Crystal  Space group  Method  Remark  Result
BaCuPS4  I-4  DFT (PBEsol)  -  elastic constant C33 32.80 GPa; elastic constant C44 9.35 GPa; Poisson's ratio (Hill average) 0.358; longitudinal speed of sound in a polycrystal 3.853 km/s; transverse speed of sound in a polycrystal 1.811 km/s; elastic Debye temperature 207.1 K
RhTiP  P-62m  DFT (PBEsol)  -  elastic constant C33 325.3 GPa; elastic constant C44 112.2 GPa; Poisson's ratio (Hill average) 0.295; longitudinal speed of sound in a polycrystal 7.017 km/s; transverse speed of sound in a polycrystal 3.786 km/s; elastic Debye temperature 528.6 K
Hg₂BeCdTe₄  I-42m  DFT (PBEsol)  -  elastic constant C33 59.07 GPa; elastic constant C44 25.07 GPa; highest zone-centre vibration of the computed cell 425.3 cm⁻¹; energy of mixing from CdHg3Te4 and CdBe3Te4 in the I-42m structure 5.037 meV/atom; Poisson's ratio (Hill average) 0.325; longitudinal speed of sound in a polycrystal 3.176 km/s
Al₅NiSc₃  P-62m  DFT (PBEsol)  -  elastic constant C33 152.0 GPa; elastic constant C44 95.31 GPa; Poisson's ratio (Hill average) 0.211; longitudinal speed of sound in a polycrystal 7.356 km/s; transverse speed of sound in a polycrystal 4.452 km/s; elastic Debye temperature 566.5 K
Sc3Mo4  I4/mmm  DFT (PBEsol)  -  elastic constant C33 146.4 GPa; elastic constant C44 48.73 GPa; Poisson's ratio (Hill average) 0.278; longitudinal speed of sound in a polycrystal 5.352 km/s; transverse speed of sound in a polycrystal 2.969 km/s; elastic Debye temperature 375.0 K
Cu₇Ag₂  R-3  DFT (PBEsol)  -  elastic constant C33 246.1 GPa; elastic constant C44 45.45 GPa; Poisson's ratio (Hill average) 0.361; longitudinal speed of sound in a polycrystal 4.712 km/s; transverse speed of sound in a polycrystal 2.199 km/s; elastic Debye temperature 316.5 K
Al₃RuTa₂  P6₃/mmc  DFT (PBEsol)  -  elastic constant C33 319.5 GPa; elastic constant C44 119.1 GPa; Poisson's ratio (Hill average) 0.268; longitudinal speed of sound in a polycrystal 5.765 km/s; transverse speed of sound in a polycrystal 3.243 km/s; elastic Debye temperature 434.6 K
WRh2  I41/amd  DFT (PBEsol)  -  elastic constant C33 482.9 GPa; elastic constant C44 208.6 GPa; Poisson's ratio (Hill average) 0.271; longitudinal speed of sound in a polycrystal 5.957 km/s; transverse speed of sound in a polycrystal 3.340 km/s; elastic Debye temperature 457.9 K
Mn2Fe2Co  R-3m  DFT (r2SCAN)  -  elastic constant C33 616.5 GPa; elastic constant C44 126.4 GPa; Poisson's ratio (Hill average) 0.278; longitudinal speed of sound in a polycrystal 7.508 km/s; transverse speed of sound in a polycrystal 4.166 km/s; elastic Debye temperature 638.4 K
Pt5Zn4Ga  P4/mmm  DFT (PBEsol)  -  elastic constant C33 246.0 GPa; elastic constant C44 74.28 GPa; Poisson's ratio (Hill average) 0.348; longitudinal speed of sound in a polycrystal 4.368 km/s; transverse speed of sound in a polycrystal 2.109 km/s; elastic Debye temperature 292.3 K
Ta4NbTe4  I4/m  DFT (r2SCAN)  doubtful: it relaxed to a cell whose proportions differ from the given one's by over 8%  elastic constant C33 127.8 GPa; elastic constant C44 34.57 GPa; highest zone-centre vibration of the computed cell 264.3 cm⁻¹; energy of mixing from Nb5Te4 and Ta5Te4 in the I4/m structure 14.51 meV/atom; Poisson's ratio (Hill average) 0.277; longitudinal speed of sound in a polycrystal 3.151 km/s
BiIn₂LiS₂  I-4m2  DFT (r2SCAN)  -  elastic constant C33 34.38 GPa; elastic constant C44 21.19 GPa; Poisson's ratio (Hill average) 0.311; longitudinal speed of sound in a polycrystal 3.340 km/s; transverse speed of sound in a polycrystal 1.749 km/s; elastic Debye temperature 193.4 K